Computed values

Formula, Symmetry, System, Theory, Result
FeMn3, Pmmm, (110) face, DFT (r2SCAN), r2SCAN-calculated energy of nondissociative adsorption of CO -1.59 eV
CdAlSbTe, Pmn21, -, hybrid DFT (HSE06), "computed smallest direct band-gap energy Eg,dir 1.75 eV; computed band gap in the presence of spin-orbit coupling 1.53 eV"